First-principles data

Mg (P63/mmc), I3 (T2) stacking fault on (0001)
functional: r²SCAN
remark: rough
dilatation normal to the fault plane: 0.03 Å

(111) intrinsic stacking fault in a zinc-blende GaAs0.25P0.75 random alloy, no segregation
functional: r²SCAN
normal displacement across the fault (positive for expansion): 0.033 Å

rhenium (Re) (P6_3/mmc, No. 194), coherent (10-11) twin boundary
functional: r²SCAN
remark: rough
dilatation normal to the fault plane: 0.03 Å

aluminum nitride (AlN) (P6_3mc, No. 186), (10-10) IDB*, hole concentration 2×10²⁰ cm⁻³
functional: r²SCAN
dilatation normal to the fault plane: 0.029 Å